Formula	Space group	Case	Theory	Surface energy σ [J m-2]
BaAl2H8	P4/mnc	(101) surface	r2SCAN	0.20
K2HgSnTe4	I-42m	(211) surface	r2SCAN	0.26